First-principles data

When the S-Ga pair (S_Ge–Ga_Ge) in Ge (at the measured lattice, charge 0, spin 1/2, about C3v symmetry, nucleus: Ge with 4 Ge at 2.45 to 2.46 Å, 2.45 Å from the atom with the most spin, mean of 6 alike) is calculated with HSE06 (remark: the cell is far too small for this state; sensitive to the k-mesh; the isotropic part lacks core polarization), the ⁷³Ge principal hyperfine coupling constant of smallest magnitude is -6.42 MHz, the germanium-73 hyperfine tensor eigenvalue with the middle absolute value is -6.93 MHz and the ⁷³Ge principal hyperfine coupling constant (largest in magnitude) is -8.01 MHz.

When a Zn atom (bonded to 4 O; 3.82 Å from the defect) at interstitial H (charge -1; as a hydroxyl; nearest metals Zn at 2.4 Å, Zn at 2.4 Å, Ga at 2.5 Å, Zn at 2.9 Å and Zn at 3.1 Å) in a-GaZnO (Ga:Zn = 1:2) is calculated with r²SCAN (remark: such values missed their lab check; a learned potential made the glass; metals trap two of the electrons, and in HSE06 such forms are almost never as stable as charge +1; includes a lasting rearrangement of the glass; the sign means little, as η is near 1), the ⁶⁷Zn quadrupolar coupling constant C_Q is 16.8 MHz and the ηQ is 0.97.

When the band of the Si-H stretch of SiH bonded to three Si (mixed with the antisymmetric Ge-H stretch of GeH3 bonded to Si; one mode per cell) at the reacting site after the step GeH4(g) → GeH3* + H* (at an adatom and the nearest rest atom (bare Si and bare Si)) on clean Si(111) surface in its 2×2 reconstruction with adatoms (1.5 nm² cell) is calculated with PBEsol (remark: the product may have lower forms), the harmonic vibrational frequency is 2089 cm-1.

When SiCl3I* → SiCl3* + I* on the Ni/Si-terminated NiSi(010) surface (lattice parameters b < a < c) is calculated with r²SCAN+rVV10//rev-vdW-DF2 (remark: the same calculation in rev-vdW-DF2 missed its lab check), the forward activation barrier from the adsorbed reactant is 0.32 eV and the transition-state level on the energy profile, with the gas-phase reactant as zero is -0.36 eV.